Calculated properties

We ran r2SCAN on hexagonal BaOsO3 in P6_3/mmc and found that its compression modulus is 141 GPa.

When triclinic Fe2MoO6 in P-1 is calculated with r2SCAN+U, the compression modulus is 54 GPa.

When tetragonal LaNiAl3 in I4mm is calculated with r2SCAN, the compression modulus is 90 GPa.

When orthorhombic ScSbO4 in Cmmm is calculated with r2SCAN, the compression modulus is 193 GPa.

We ran r2SCAN on tetragonal Ru3GaGe2 in P4/mmm and found that its compression modulus is 231 GPa.

We ran r2SCAN on triclinic Zr7CN8 in P-1 and found that its compression modulus is 186 GPa.

When SrAg2S2 in I41/amd is calculated with r2SCAN, the compression modulus is 43 GPa.

We ran r2SCAN on hexagonal TaCr2C2P in P6_3/mmc and found that its compression modulus is 216 GPa.